Simulation summary

silicon carbide (SiC) [F4̄3m], (111) biaxial tension, equal in-plane strains, zero out-of-plane normal stress by DFT-r2SCAN (remark: on a coarse k-mesh that may miss the band edges) → Eg at σ_max(r2SCAN) 1.11 eV
ZrCl₄ on fluorinated MgO(111) exposing 13.1 bridging F per 100 Å², molecular adsorbate, areal density 1.09 nm⁻² by rev-vdW-DF2//r2SCAN+rVV10 (remark: not checked against measurements) → E_slab+ads − E_slab − E_ads,free -0.31 eV
an extra Ni atom in amorphous SiBCN with 8% H, charge 0, mean over cells' lowest sites by DFT-r2SCAN (remark: the glass is a bond-switching model; the guest binds to a flaw of the glass in some cells) → atoms-in-molecules (AIM) charge on Ni 0.22 e, total spin moment M_tot 0.0 Bohr magnetons
amorphous In2O3, In atom (bonded to 5 O; to 6 O without the defect; 2.33 Å from the defect) at an O vacancy (charge 0; the missing O was bonded to 3 In; nearest metals In at 1.9 Å, In at 2.0 Å, In at 2.3 Å, In at 2.5 Å and In at 3.4 Å) by HSE06 on r2SCAN geometries (remark: such values missed their lab check, which had only other elements; a learned potential made the glass; it may ionize in a larger cell; includes a lasting rearrangement of the glass; the sign means little, as η is near 1) → ¹¹⁵In quadrupolar coupling constant C_Q 218 MHz
TiF adsorbed on Al-terminated γ-TiAl(110) precovered with 17.5 Al per nm², A = 1.37 nm² by RPBE//rev-vdW-DF2 (remark: the same calculation in rev-vdW-DF2 missed its lab check on clean surfaces; may include the slab's own magnetism) → adsorption energy penalty vs. the clean surface (positive = weaker binding) 0.04 eV
Si-Si + N complex at a regular bond near the Si₄O₅N₂/Si(001) interface, in the amorphous Si₄O₅N₂, 0.1 Å away from interface 2 by DFT-r2SCAN (remark: one site in one model; a lower state of another sort isn't counted; not checked against measurements) → defect passivation energy with chemical potentials set by N₂ molecules (Fermi energy at Si midgap, negative if exothermic) -0.98 eV, energy of passivation by NH₃ with elimination of 3/2 H₂ (EF midway between the Si VBM and CBM, negative if exothermic) 0.01 eV
F-terminated Si(111) (one F per top-layer Si atom), Zr atom (in Cl3Zr; bonded to 3 Cl, and to 2 F of the surface) of reacted ZrCl4 (split into Cl3FZr (with F from the slab, on F) and Cl (on Si)), at a coverage of 0.87/nm² by r2SCAN on r2SCAN+rVV10 geometries (remark: an idealized termination; other products may be lower) → ground-state Bader charge of Zr 2.44 e
amorphous oxide of In and Zn in the atomic ratio 2:1, In atom (bonded to 6 O; 2.78 Å from the defect) at interstitial H (charge +1; as a hydroxyl; nearest metals In at 2.5 Å, In at 2.6 Å, Zn at 2.7 Å, In at 2.8 Å and Zn at 2.9 Å) by HSE06 on r2SCAN geometries (remark: such values missed their lab check, which had only other elements; a learned potential made the glass) → ¹¹⁵In quadrupolar coupling constant C_Q 175 MHz